Calculated properties

* HfSiN2O [Cc]: GGA-PBE avg. NN distance at the Hf site (4 neighbors) 2.063 angstrom
* HfNbN2 [P3m1]: GGA-PBE (remark: doubtful) avg. NN distance at the Hf site (4 neighbors) 2.102 angstrom
* HfO4Si [P2, #3]: GGA-PBEsol avg. NN distance at the Hf site (4 neighbors) 1.949 angstrom
* GeHf2N4 [Pm]: GGA-PBE avg. NN distance at the Hf site (4 neighbors) 2.041 angstrom
* HfO8Si2Sn [C2, #5]: GGA-PBE avg. NN distance at the Hf site (4 neighbors) 1.934 angstrom
* Ge2HfN4 [Pm, #6]: GGA-PBE (remark: doubtful) avg. NN distance at the Hf site (4 neighbors) 2.018 angstrom